Calculated properties

methylated amorphous SiO2 (a model of SiOCH), with 2.8 Si-CH3 and 1.4 OH per nm², reaction C10H23OSi* + H* → C10H24OSi at a full inhibitor layer of (dimethylamino)dimethyl(octyl)silane (bound by SiMe2(nOct)(NMe2) + H* → SiC10H23* + C2H7N; 0.7 per nm²), 1.45 nm² cell / r2SCAN+rVV10 (remark: this method missed its lab check on layers' densities and losses; crowded by its periodic images; from a constrained structure, not a true saddle; one patch of a glass that a learned potential made; the products lie above the transition state; the saddle may be that of another motion; the slab may have a lower form) / ΔE‡ 5.71 eV
H-terminated Si(100)-(2×1), one H per dimer atom, etch step F2(g) → 2 F (together on a further Si), with the surface's Si-Si and Si-H parted (the first reaction of F2 near the Si-Si dimer bond of (*Si)2(*SiH)SiF), 1.18 nm² surface cell / RPBE//r2SCAN+rVV10 (remark: r2SCAN+rVV10 missed its lab check on barriers; another bond may react more easily; the saddle may be that of another motion) / activation energy from the adsorbed state 0.04 eV / energy of the transition state relative to the isolated reactants 0.10 eV / overall barrier (largest rise from any state to a later one) 0.10 eV
β-phase Si3N4(0001) covered by 6.0 OH and 6.0 NH per nm², reaction O-H* + Ru(cymene)(chd) → O-Ru(chd)(cymene·H)* (Ru(cymene)(chd) = (1,3-cyclohexadiene)(p-cymene)ruthenium), 1.50 nm² supercell / rev-vdW-DF2//r2SCAN+rVV10 (remark: r2SCAN+rVV10 missed its lab check on barriers; a lower path may exist; the saddle may be that of another motion; the slab has a lower form) / activation barrier from the adsorbed state 1.55 eV / apparent barrier (transition state vs. separated reactants) 0.83 eV
clean Si(001)-2×1, reaction Ge (second layer) + Si (top layer) → Ge (top layer) + Si (second layer) (direct exchange between the top two layers; the two bonded atoms swap places directly, with no adatom or vacancy to help), 2.36 nm² cell / RPBE//r2SCAN+rVV10 (remark: not checked against measurements; a bare dimer is flat rather than buckled in some state) / E_act 1.39 eV / barrier for the reverse reaction 1.58 eV
boron-doped amorphous silica (4 B per 15 Si, Si30B8O72 supercell), reaction Si-O + H2O → Si-OH + H-O of one molecule with one Si-O bond, bond with min. ETS among those tested / r2SCAN+rVV10 (remark: barely checked against measurements; the glass is a bond-switching model; probably about 0.2 eV too low, to judge by coupled cluster on molecules) / activation energy Ea from the lowest-energy pre-reaction state at the bond 0.57 eV
amorphous HfO2 with 6.7 OH per nm², reaction triazole → C2H2N3* + H* (by N-H scission; triazole = 1,2,4-triazole), 1.19 nm² cell / optB88-vdW//r2SCAN+rVV10 (remark: r2SCAN+rVV10 missed its lab check on barriers; one patch of a glass that a learned potential made) / activation barrier from the adsorbed state 0.43 eV / apparent barrier (transition state vs. separated reactants) -1.06 eV
TiN(111) surface with a full O monolayer at bulk-continuation N sites, one in three O present as O-H, reaction O-H* + butanal → O-(butanal·H)*, 0.93 nm² supercell / optB88-vdW//r2SCAN+rVV10 (remark: r2SCAN+rVV10 missed its lab check on barriers) / activation barrier from the adsorbed state 0.41 eV / apparent barrier (transition state vs. separated reactants) -0.44 eV